{"compound": "tetragonal Tl2MgSiSe4", "space_group": "No. 121", "method": "DFT-PBEsol", "bulk modulus [GPa]": 31}
{"compound": "monoclinic InSiS3", "space_group": "No. 12", "method": "PET-OMat-S+D3(BJ) (machine-learned potential)", "bulk modulus [GPa]": 34}
{"compound": "rhombohedral AgScRbCsF6", "space_group": "No. 146", "method": "SevenNet-l3i5 (machine-learned potential)", "bulk modulus [GPa]": 42}
{"compound": "tetragonal NiSr2H5", "space_group": "No. 107", "method": "DFT-PBEsol", "bulk modulus [GPa]": 47}
{"compound": "monoclinic Al2TaZr3C2", "space_group": "No. 8", "method": "SevenNet-0 (machine-learned potential)", "bulk modulus [GPa]": 126}
{"compound": "triclinic PtTeSe3S", "space_group": "No. 1", "method": "r2SCAN+rVV10", "bulk modulus [GPa]": 36}
{"compound": "rhombohedral RhKTe2", "space_group": "No. 160", "method": "DFT-r2SCAN", "bulk modulus [GPa]": 46}
{"compound": "monoclinic ordered Hf0.5Zr0.5Ir3Ge4", "space_group": "No. 8", "method": "PET-OMat-S (machine-learned potential)", "bulk modulus [GPa]": 141}
{"compound": "tetragonal Ni2LaGeSb", "space_group": "No. 129", "method": "PET-OMat-S (machine-learned potential)", "bulk modulus [GPa]": 103}
{"compound": "orthorhombic Mo2VNb3Si2", "space_group": "No. 25", "method": "PET-OMat-S (machine-learned potential)", "bulk modulus [GPa]": 190}
{"compound": "Ta4V4GaGe3", "space_group": "P2/m", "method": "DFT-r2SCAN", "bulk modulus [GPa]": 201}
{"compound": "tetragonal CoRuSc6", "space_group": "No. 139", "method": "DFT-r2SCAN", "remark": "doubtful", "bulk modulus [GPa]": 74}